When the reaction O-H* + O-AlCl2* → (O)2AlCl* + HCl (later ligand exchange; following O-H* + AlCl3 → O-AlCl2* + HCl; the grafted Al is bonded to one O and one OH of the surface) on amorphous SiO2 surface bearing 4.1 OH groups per nm² (lateral cell area of 1.45 nm²) is calculated with ωB97M-V//r2SCAN+rVV10 (remark: r2SCAN+rVV10 missed its lab check on barriers; one patch of a glass that a learned potential made; other bonds change too), the Ea,rev (from adsorbed products) is 0.30 eV and the energetic span δE, max(Ej − Ei) with state j after state i, desorption included is 1.80 eV.

We ran r2SCAN+rVV10 on the reaction Ge2H6(g) → GeH3* + GeH3* (dissociative adsorption) at two neighbouring rebonded atoms at a step's foot (bare Si and bare Si) on otherwise H-covered Si(001)-2×1 with rebonded SB steps (4.73 nm² cell) (remark: this method missed its lab check on barriers; other bonds change too; the product isn't quite the equation's) and found that its activation energy for the back reaction is 1.36 eV.